Simulation summary

Q: What does LAK on r²SCAN geometries give for a Zn atom (bonded to 4 O; 3.67 Å from the defect) at an O vacancy (charge 0; the missing O was bonded to 1 In and 2 Ga; nearest metals Ga at 1.6 Å, In at 1.7 Å, Ga at 2.5 Å, Zn at 3.0 Å and Ga at 3.5 Å) in amorphous InGaZnO4 with a low mass density of 5.53 g cm⁻³ (remark: such values missed their lab check; a learned potential made the glass)?
A: The C_Q (e²qQ/h) of ⁶⁷Zn is -15.1 MHz.